DFT results

Si(100)-(2×1):Cl with one Cl per dimer Si atom, one impact of a neutral 50 eV Ar atom, incident along the normal, on a line that passes 0.51 Å from Cl 1.9 Å above the top and 0.27 Å from Si at the top, slab at 0 K by r²SCAN molecular dynamics (remark: one trajectory, not a mean) → kinetic energy of the atoms remaining in or on the target in the last MD frame (406 fs) 12.95 eV, ΔPE at the last time step (406 fs) 19.24 eV, time-integrated power lost through damping to the surrounding solid at the end of the 406 fs trajectory 15.61 eV
clean (100) surface of tungsten, one impact of a neutral 8 eV He atom, incident along the normal, on a line that passes 0.90 Å from W at the top and 1.31 Å from W 1.5 Å below the top, slab at 0 K by r²SCAN molecular dynamics (remark: one trajectory, not a mean) → kinetic energy of the atoms remaining in or on the target in the last MD frame (117 fs) 0.11 eV, ΔPE at the last time step (117 fs) 0.28 eV, time-integrated power lost through damping to the surrounding solid at the end of the 117 fs trajectory 0.02 eV
rearranged form of amorphous SiO2 with F, one impact of a neutral 35 eV Ar atom, incident along the normal, on a line that passes 0.56 Å from F 1.4 Å below the top and 0.92 Å from Si 2.3 Å below the top, slab at 0 K by r²SCAN molecular dynamics (remark: the total energy wasn't well conserved; one trajectory, not a mean; a learned potential made the glass) → kinetic energy of the atoms remaining in or on the target in the last MD frame (541 fs) 3.24 eV, ΔPE at the last time step (541 fs) 13.34 eV, time-integrated power lost through damping to the surrounding solid at the end of the 541 fs trajectory 19.11 eV
clean (111) surface of platinum, one impact of a neutral 4 eV Xe atom, projectile launched 45° from the normal, aimed to miss one top-layer platinum atom by 1.61 Å and another by 1.20 Å, 0 K substrate by r²SCAN molecular dynamics (remark: one trajectory, not a mean) → kinetic energy of the atoms remaining in or on the target in the last MD frame (527 fs) 0.49 eV, ΔPE at the last time step (527 fs) 0.47 eV, time-integrated power lost through damping to the surrounding solid at the end of the 527 fs trajectory 0.45 eV